Simulation summary

Compound & Space group & Case & Method & Remark & Result \\
\hline
tetragonal Ta$_2$AuAl & P4/mmm & - & rSCAN & - & D(E) averaged from about 0.2 eV below to about 0.2 eV above E$_F$ 0.510 states/eV per atom; ⟨v$_F$⟩ 4.201 10⁵ m/s \\
orthorhombic CaPtPb$_2$O$_6$ & Cmmm & under uniaxial strain of +1.5% in the [100] direction & r²SCAN & doubtful: the average over energy may be far from the value at the Fermi level itself, and can even change the other way & D(E) averaged from about 0.2 eV below to about 0.2 eV above E$_F$ 0.186 states/eV per atom \\
rocksalt zirconium mononitride & - & - & WC & - & D(E) averaged from about 0.2 eV below to about 0.2 eV above E$_F$ 0.334 states/eV per atom; ⟨v$_F$⟩ 10.17 10⁵ m/s \\
monoclinic cobalt monosilicide & C2/m & - & GGA-PBEsol & - & D(E) averaged from about 0.2 eV below to about 0.2 eV above E$_F$ 0.398 states/eV per atom; ⟨v$_F$⟩ 2.287 10⁵ m/s; Voigt–Reuss–Hill shear modulus 112.1 GPa; polycrystalline Young's modulus (Hill) 289.6 GPa; relative energy E$_{rel}$ (reference: P213 structure) 94.51 meV atom⁻¹; ν$_{VRH}$ 0.292 \\
tetragonal Ta$_3$W$_2$Co & P4/mmm & - & SOGGA & - & D(E) averaged from about 0.2 eV below to about 0.2 eV above E$_F$ 0.832 states/eV per atom \\
rhombohedral BaCrF$_6$ & R$\bar{3}$m & at 4 GPa & r²SCAN & doubtful: the run may have ended in a false, metastable or unconverged electronic or spin state & D(E) averaged from about 0.2 eV below to about 0.2 eV above E$_F$ 0.622 states/eV per atom \\
tetragonal CoNi$_5$ & P4/mmm & - & GGA-PBEsol & - & D(E) averaged from about 0.2 eV below to about 0.2 eV above E$_F$ 1.372 states/eV per atom; spin polarisation of the electronic states near the Fermi level -75.61 %; Voigt–Reuss–Hill shear modulus 115.7 GPa; polycrystalline Young's modulus (Hill) 298.0 GPa; c$_{11}$ 428.1 GPa; c$_{12}$ 94.44 GPa \\
CsCl-type PdLi & Pm-3m & - & BEEF-vdW & - & D(E) averaged from about 0.2 eV below to about 0.2 eV above E$_F$ 0.283 states/eV per atom; ⟨v$_F$⟩ 8.649 10⁵ m/s \\